When WMoO6 [P4/mmm] is calculated with PET-OMAD-S (machine-learned potential) (remark: without LO-TO splitting), the highest phonon wavenumber at q = 0 (without LO–TO splitting) is 932 cm-1.
We ran GGA-PBE on rhombohedral Mg2AsBr [R3m, rhombohedral] (2 GPa) (remark: without LO-TO splitting) and found that its highest phonon wavenumber at q = 0 (without LO–TO splitting) is 342 cm-1.
We ran MACE-MPA-0 (machine-learned potential) on RuNbN2 [I41/amd] (remark: without LO-TO splitting) and found that its highest phonon wavenumber at q = 0 (without LO–TO splitting) is 438 cm-1.
We ran GGA-PBEsol on GaAlPAs [P3m1] (+0.5% biaxial strain in the (0001) plane) (remark: without LO-TO splitting) and found that its highest phonon wavenumber at q = 0 (without LO–TO splitting) is 424 cm-1.